First-principles data

compound	space group	system	theory	remark	result
(001)-oriented WNb₂ surface	I4/mmm, no. 139	14.6 Å thin film	DFT-r2SCAN	-	average nearest-neighbour interatomic distance 2.759 Å; vertical distance between the film's topmost and bottommost nuclei 12.87 Å; minimum distance between any two atoms 2.717 Å
(100)-oriented Co₅Ti surface	Cmmm, no. 65	7.0 Å thin film	DFT-r2SCAN	doubtful	average nearest-neighbour interatomic distance 2.431 Å; vertical distance between the film's topmost and bottommost nuclei 5.420 Å; minimum distance between any two atoms 2.390 Å
(010)-oriented Al₂GaAg₃ surface	Pmmn, no. 59	8.7 Å thin film	DFT-r2SCAN	-	average nearest-neighbour interatomic distance 2.656 Å; vertical distance between the film's topmost and bottommost nuclei 7.113 Å; minimum distance between any two atoms 2.611 Å
(010)-oriented CdBeSe₂ surface	Pmc2₁, no. 26	7.0 Å thin film	DFT-HSE06	-	average nearest-neighbour interatomic distance 2.349 Å; vertical distance between the film's topmost and bottommost nuclei 4.777 Å; minimum distance between any two atoms 2.291 Å
(0001)-oriented CoSr₃C₃N₃ surface	P6₃/m, no. 176	8.0 Å thin film	DFT-HSE06	-	average nearest-neighbour interatomic distance 1.686 Å; vertical distance between the film's topmost and bottommost nuclei 5.515 Å; minimum distance between any two atoms 1.233 Å
Ti2NiAl	I4/mmm	(100) surface, 4.1 Å film	DFT-r2SCAN	-	average nearest-neighbour interatomic distance 2.450 Å; vertical distance between the film's topmost and bottommost nuclei 2.013 Å; minimum distance between any two atoms 2.350 Å
SrPdZnGa2	I-4m2	(100) surface, 6.6 Å film	DFT-r2SCAN	-	average nearest-neighbour interatomic distance 2.637 Å; vertical distance between the film's topmost and bottommost nuclei 4.605 Å; minimum distance between any two atoms 2.451 Å
(112̄0)-oriented Cu₂CaS₂ surface	P3̄m1, no. 164	7.7 Å thin film	DFT-HSE06	-	average nearest-neighbour interatomic distance 2.396 Å; vertical distance between the film's topmost and bottommost nuclei 5.996 Å; minimum distance between any two atoms 2.259 Å
TaZr₃Se₈	C2/m, no. 12	sheet, 1-layer-thick film	r2SCAN+D3(BJ)	-	average nearest-neighbour interatomic distance 2.645 Å; vertical distance between the top and bottom atoms 3.221 Å; lattice parameter along the a axis 3.707 Å; unit cell dimension b 12.87 Å
(101̄0)-oriented InSbSe₂ surface	R3̄m, no. 166	9.6 Å thin film	DFT-PBEsol	-	average nearest-neighbour interatomic distance 2.743 Å; vertical distance between the film's topmost and bottommost nuclei 8.567 Å; minimum distance between any two atoms 2.617 Å
WReS2Se2	Cm	sheet, 2 layers	r2SCAN+D3(BJ)	-	average nearest-neighbour interatomic distance 2.424 Å; vertical distance between the top and bottom atoms 9.840 Å; average interlayer distance d 6.411 Å
(110)-oriented SnNiMn surface	F4̄3m, no. 216	8.2 Å thin film	DFT-r2SCAN	-	average nearest-neighbour interatomic distance 2.485 Å; vertical distance between the film's topmost and bottommost nuclei 6.309 Å; minimum distance between any two atoms 2.455 Å
(100)-oriented Sc₂SbSe surface	Pnma, no. 62	13.5 Å thin film	DFT-r2SCAN	-	average nearest-neighbour interatomic distance 2.690 Å; vertical distance between the film's topmost and bottommost nuclei 12.67 Å; minimum distance between any two atoms 2.518 Å
(112̄0)-oriented AlGa₃As₃Sb surface	R3m, no. 160	8.2 Å thin film	DFT-HSE06	-	average nearest-neighbour interatomic distance 2.464 Å; vertical distance between the film's topmost and bottommost nuclei 7.257 Å; minimum distance between any two atoms 2.425 Å
(100)-oriented IrFe₇ surface	I4/mmm, no. 139	8.0 Å thin film	DFT-r2SCAN	-	average nearest-neighbour interatomic distance 2.475 Å; vertical distance between the film's topmost and bottommost nuclei 6.196 Å; minimum distance between any two atoms 2.431 Å
Sn₂MgO₃	Pmmn, no. 59	sheet, 1-layer-thick film	HSE06+D3	-	average nearest-neighbour interatomic distance 2.038 Å; vertical distance between the top and bottom atoms 2.757 Å; lattice parameter along the a axis 3.694 Å; unit cell dimension b 11.51 Å
(001)-oriented Ti₂CoS₄ surface	C2/m, no. 12	15.3 Å thin film	DFT-r2SCAN	-	average nearest-neighbour interatomic distance 2.309 Å; vertical distance between the film's topmost and bottommost nuclei 14.83 Å; minimum distance between any two atoms 2.204 Å
(112̄0)-oriented AgSrP surface	P6₃/mmc, no. 194	4.4 Å thin film	DFT-HSE06	-	average nearest-neighbour interatomic distance 2.678 Å; vertical distance between the film's topmost and bottommost nuclei 2.453 Å; minimum distance between any two atoms 2.479 Å
AlCa₂F₈	-	(100) film, film thickness ~13 Å, plane indexed on the ordered lattice, Mg replacing the outermost Ca atoms	DFT-PBEsol	-	average nearest-neighbour interatomic distance 1.923 Å; vertical distance between the top and bottom atoms 11.25 Å; substituent–host NN distance in the slab 1.869 Å
(010)-oriented Ni₂Ti₄P₃ surface	Amm2, no. 38	5.4 Å thin film	DFT-r2SCAN	-	average nearest-neighbour interatomic distance 2.362 Å; vertical distance between the film's topmost and bottommost nuclei 4.108 Å; minimum distance between any two atoms 2.242 Å
(100)-oriented SnLaMg surface	P4/nmm, no. 129	18.4 Å thin film	DFT-r2SCAN	-	average nearest-neighbour interatomic distance 3.067 Å; vertical distance between the film's topmost and bottommost nuclei 16.75 Å; minimum distance between any two atoms 2.876 Å
AlIn₈	-	(100) film, approximately 10 Å thick, with Ga on the outermost In sites	DFT-PBEsol	-	average nearest-neighbour interatomic distance 3.016 Å; vertical distance between the top and bottom atoms 7.717 Å; substituent–host NN distance in the slab 2.935 Å
(112̄0)-oriented Ce₂O₂S surface	P3̄m1, no. 164	3.9 Å thin film	DFT-PBEsol	-	average nearest-neighbour interatomic distance 2.281 Å; vertical distance between the film's topmost and bottommost nuclei 2.042 Å; minimum distance between any two atoms 2.149 Å
CaLaS2	-	(110) film, about 12 Å thick ({100} on the underlying cubic axes), with Mg for the outermost Ca	DFT-PBEsol	-	average nearest-neighbour interatomic distance 2.739 Å; vertical distance between the top and bottom atoms 8.708 Å; substituent–host NN distance in the slab 2.530 Å